Calculated properties

reduced-density amorphous InGaZnO4 (ρ = 5.24 g cm⁻³), 12 O atoms (those within 4 Å of the defect) at interstitial H (charge -1; as H on metal; nearest metals In at 1.9 Å, In at 2.1 Å, Ga at 3.1 Å, Ga at 3.1 Å and Zn at 3.4 Å)
functional: r²SCAN
remark: not checked against measurements; a learned potential made the glass; usually not the lowest form at this charge; without the cell's charged background, about 0.2 eV higher per unit of positive charge
average initial-state O 1s core-level binding energy shift relative to the same atoms in the defect-free structure: -0.15 eV